Computed values

According to r2SCAN, LiGaC (P63/mmc) has an enthalpy of formation of 0.15 eV per atom.
At the PBEsol level, Ta2Ir3Co3 (P-6m2) shows an enthalpy of formation of -0.45 eV per atom.
At the AM05 level, Hf3SnO8 (R-3m) (remark: doubtful: it includes the strain energy of another functional's geometry) shows an enthalpy of formation of -3.00 eV per atom.
According to r2SCAN, CoMoIrRh (Pmmm) has an enthalpy of formation of -0.07 eV per atom.
At the SevenNet-l3i5 (machine-learned potential) level, Li4Co3IrTe8 (R-3m) shows an enthalpy of formation of -0.29 eV per atom.
According to r2SCAN, PdIn2 (Fm-3m) has an enthalpy of formation of -0.48 eV per atom.
According to MACE-MPA-0 (machine-learned potential), FePt6Au (P4/mmm) has an enthalpy of formation of -0.09 eV per atom.
At the PBEsol level, BaGe7P10 (P1) shows an enthalpy of formation of -0.15 eV per atom.
According to OFR2, AgCu2MnSe4 (Ama2) (remark: doubtful: it includes the strain energy of another functional's geometry) has an enthalpy of formation of -0.22 eV per atom.
According to MACE-MPA-0 (machine-learned potential), Mo3Pt4Co (Cmm2) has an enthalpy of formation of -0.15 eV per atom.
At the LDA level, CsMg2Cd2As3 (Pmmm) (remark: doubtful: it includes the strain energy of another functional's geometry) shows an enthalpy of formation of -0.50 eV per atom.
According to SG4, Cu6PbWSe8 (F-43m) has an enthalpy of formation of -0.21 eV per atom.
According to PBEsol, LaCoAs (I41md) has an enthalpy of formation of -0.88 eV per atom.
At the PET-OMat-S (machine-learned potential) level, BaMg2LaFe (Imma) (C2/m ordering) shows an enthalpy of formation of 0.14 eV per atom.
According to SCAN, AlB3N3P (Amm2) has an enthalpy of formation of -0.47 eV per atom.
According to PBEsol, Ba2CdAuZn4 (Pm) (remark: doubtful: it relaxed to a cell whose proportions differ from the given one's by over 8%) has an enthalpy of formation of -0.26 eV per atom.
At the HSE06 level, Mg4Pt2PdAg (R-3m) shows an enthalpy of formation of -0.77 eV per atom.
According to r2SCAN, LaAgGa (P63/mmc) has an enthalpy of formation of -0.50 eV per atom.
At the r²SCAN+rVV10 level, CuTiS3 (P2_1/m) shows an enthalpy of formation of -0.88 eV per atom.
At the r²SCAN-L level, A15 Nb3Pt (Pm-3n) shows an enthalpy of formation of -0.39 eV per atom.
According to PBEsol, CoCu (P-3m1) has an enthalpy of formation of 0.05 eV per atom.
At the PET-OMAD-S (machine-learned potential) level, MgIn2GeN4 (Pmm2) shows an enthalpy of formation of -0.11 eV per atom.
According to PBEsol, BeMg3SeTe3 (Amm2) has an enthalpy of formation of -0.77 eV per atom.
At the LAK level, Ca6VSO7 (F-43m) (remark: doubtful: it includes the strain energy of another functional's geometry) shows an enthalpy of formation of -2.88 eV per atom.
According to TM, Hf4C3O (R-3m) (remark: doubtful: it includes the strain energy of another functional's geometry) has an enthalpy of formation of -1.50 eV per atom.
At the r2SCAN level, Hf2Co2Ag (P4/mbm) shows an enthalpy of formation of -0.15 eV per atom.
At the PET-MAD-S 1.6 (machine-learned potential) level, In2AlB2N5 (Cm) shows an enthalpy of formation of -0.48 eV per atom.
According to r²SCAN+D3(BJ), NaH2I (P21/m) has an enthalpy of formation of -0.81 eV per atom.
According to MACE-MPA-0 (machine-learned potential), PtGe3S4 (Pmmm) has an enthalpy of formation of -0.11 eV per atom.
At the PBEsol level, Y3Pd4As4 (Immm) shows an enthalpy of formation of -1.03 eV per atom.
At the PBEsol level, BaGe6 (Cmcm) shows an enthalpy of formation of -0.21 eV per atom.
According to PET-OMat-S (machine-learned potential), Na2PbHfSe4 (P2/m) has an enthalpy of formation of -1.08 eV per atom.